Simulation summary

rev-vdW-DF2//r²SCAN+rVV10 predicts that the etch step (*Si)2(*SiCl)SiCl + HCl(g) → (*Si)(*SiCl)SiCl2 + *SiH (HCl breaking the Si-Si back bond; doped with As; As in place of a subsurface Si, two bonds from the site) on (100) silicon with a 2×1 dimer reconstruction and every dimer atom singly Cl-terminated (1.18 nm² slab model) (remark: r2SCAN+rVV10 missed its lab check on barriers; a lower path may exist; a state is metallic, and so sensitive to the k-mesh; for very heavy doping, and the dopant's effect is uncertain by about 0.1 eV; other bonds change too) has an activation barrier relative to the adsorbed reactants of 1.49 eV, a transition state energy E<sub>TS</sub> referenced to the free reactants of 1.35 eV, an E<sub>a</sub>,rev (from an intermediate) of 0.91 eV and an overall forward barrier (maximum energy rise between any two states in reaction order) of 1.49 eV.